Compound; Symmetry; Case; Method; sub-direct-gap refractive index n(2000 nm); Optical birefringence at λ = 2000 nm (provided ħω is below the direct bandgap)
Pd3SeS3Cl2; Cm; gap: HSE06, wavelength: 2000, thickness: 500; r2SCAN+rVV10 with independent particles and HSE06's gap, at 2000 nm; 3.18; 0.601